First-principles data

PBEsol run on GeSi8Sn3 in P31m finished: mixing enthalpy with respect to P3m1 SnGe3 and P3m1 SnSi3 = 4.616 meV atom⁻¹
r2SCAN run on Sn2Si5Ge in P3m1 finished: mixing enthalpy with respect to P3m1 SnGe3 and P3m1 SnSi3 = 9.519 meV atom⁻¹